DFT results

## Al2Ga2TeSeS2 in Cm, #8
HLE16 results
harmonic mean of the directional hole effective masses: 0.764 m₀
median optical transition energy E_med: 5.604 eV